First-principles data

| compound | system | theory | remark | result |
|---|---|---|---|---|
| amorphous In-Zn oxide (In:Zn = 1:5) | O atom (neighbours Zn at 1.90 Å (which has 3 O), Zn at 1.98 Å (4 O), Zn at 2.02 Å (4 O), In at 2.44 Å (6 O); 2.45 Å from the defect) at an O vacancy (charge +2; the missing O was bonded to 4 Zn; nearest metals Zn at 2.0 Å, Zn at 2.1 Å, Zn at 2.3 Å, Zn at 2.5 Å and Zn at 3.3 Å), 1 eV broadening, energy scale calibrated to ZnO's measured peak | r2SCAN with half a core hole | such values missed their lab check; a learned potential made the glass; includes a lasting rearrangement of the glass | O K-edge absorption onset at a cross section of 0.25 Mb 531.06 eV; center of gravity of the O K-edge absorption from 528 to 548 eV 538.40 eV; location of the 1st of 2 maxima in the O K-edge absorption cross-section 534.8 eV; absorption peak position E_peak at the O K edge (peak 2 of 2) 537.7 eV |
| amorphous mixed oxide of indium, gallium and zinc in the atomic proportions 2:1:1 | hydroxyl's O at interstitial H (charge +1) | r2SCAN with half a core hole | such values missed their lab check; a learned potential made the glass; some sites aren't minima in HSE06; some sites include a lasting rearrangement of the glass | mean of 33 site-resolved O K-edge NEXAFS onsets (threshold of 0.25 Mb, spectra broadened by 1 eV and calibrated to the experimental peak of ZnO) 533.58 eV; lower end of the range of oxygen K-edge onsets across 33 sites (defined at 0.25 Mb, 1 eV spectral broadening, energy axis calibrated with the measured ZnO peak) 532.63 eV; highest O K-edge XAS onset energy among 33 sites (at a cross section of 0.25 Mb, broadened by 1 eV, aligned to the experimental ZnO peak) 535.06 eV; 1σ scatter of the O K-edge XAS onset over 33 sites 0.57 eV; mean O K-edge absorption threshold energy over the 7 sites coordinated to 2 In and 1 Zn (defined at 0.25 Mb, 1 eV broadening, energy axis calibrated on the measured ZnO peak) 533.14 eV; onset energy E_onset of the O K absorption edge at 0.25 Mb (average of the 8 sites with a first coordination shell of 3 In, 1 eV broadening, calibrated against the measured ZnO peak) 533.33 eV |